formula  space group  case  theory  remark  result
shandite-type In<sub>2</sub>Ni<sub>3</sub>Se<sub>2</sub>  -  substitutional aluminum on the nickel site, 1/12 substitution  HSE06  -  substitution energy E<sub>sub</sub> 0.26 eV
Cr<sub>4</sub>W  I4/m  -  PBEsol  -  bulk modulus 285 GPa
ordered Cs<sub>0.75</sub>Rb<sub>0.25</sub>Br  I4/mmm  neutral bromine self-interstitial, 32-atom supercell  HSE06  -  calculated widest band gap in the vicinity of the Fermi level 2.836 eV; calculated energy gap between occupied and unoccupied states 1.387 eV; total spin moment per cell 1 μ_B; largest atomic spin magnetic moment 0.495 μ_B
Li2MgMnF6  R3  neutral Mg vacancy, 40-atom cell, from the pure elements  r²SCAN+rVV10  -  formation enthalpy 6.47 eV
scheelite-type lutetium orthophosphate(001) surface  -  5.5 Å thick  HSE06  -  IP 8.41 eV
SnPd<sub>4</sub>(100) surface  Fdd2  4.8 Å thick  HSE06  doubtful: it includes the strain energy of another functional's geometry  specific surface energy 1.13 J m-2
AuCuCs<sub>2</sub>Cl<sub>6</sub>(100) surface  I4/mmm  7.1 Å thick  PBEsol  -  IP 6.10 eV
ZrBi<sub>2</sub>CaO<sub>6</sub>  R3  neutral oxygen vacancy defect (2-fold site), 30-atom supercell  HSE06  -  calculated widest band gap in the vicinity of the Fermi level 2.065 eV; calculated energy gap between occupied and unoccupied states 2.065 eV
Mo3VSe3Te5  P3m1  neutral Se vacancy (site 1 of 3), 36-atom cell, from the pure elements  HSE06  doubtful: it includes the strain energy of another functional's geometry  formation enthalpy 0.00 eV
copper metasilicate  Pmma  substitutional calcium on the copper site, 1/8 substitution  PBEsol  not the ground state  total spin moment per cell 7 μ_B; largest atomic spin magnetic moment 0.695 μ_B
Ga<sub>4</sub>Zn<sub>3</sub>Ba  P4/mmm  substitutional lead on the gallium site, 1/16 substitution  r2SCAN  -  substitution energy E<sub>sub</sub> 0.32 eV
ordered TiFe<sub>2</sub>Al<sub>0.5</sub>Ga<sub>0.5</sub>  Pmma  substitutional hafnium on the titanium site (14-fold site), doped with 12.5% hafnium  PBEsol  -  density of electronic states g(E) within roughly 0.4 eV on either side of the Fermi level 1.092 states/eV per atom; electron spin polarization in an energy window around E<sub>F</sub> -32.03 %; total spin moment per cell 4.355 μ_B; largest atomic spin magnetic moment 0.475 μ_B
SC16 gallium(III) arsenide  -  substitutional phosphorus on the arsenic site, 1/16 substitution  r2SCAN  -  substitution energy E<sub>sub</sub> -0.04 eV
Mg2Rh5CoB2  P4/mbm  neutral Mg vacancy, 40-atom cell  HSE06  -  density of electronic states g(E) within roughly 0.4 eV on either side of the Fermi level 0.265 states/eV per atom; largest atomic spin magnetic moment 2.476 μ_B
Nb14WFe  P4/mmm  neutral Nb vacancy (site 4 of 5), 32-atom cell  PBEsol  doubtful  total spin moment per cell 0.240 μ_B
La3NiIn5  P31m  neutral In vacancy (9-fold site), 27-atom cell  HSE06  -  density of electronic states g(E) within roughly 0.4 eV on either side of the Fermi level 0.388 states/eV per atom